Formula & Space group & Method & Remark & E$_{mix}$ (ref. MgNi$_{6}$As$_{4}$ and MgNi$_{6}$P$_{4}$, both P-6m2) [meV/atom] \\
\hline
MgNi6As3P & P-6m2 & LDA & doubtful: it includes the strain energy of another functional's geometry & -19.26 \\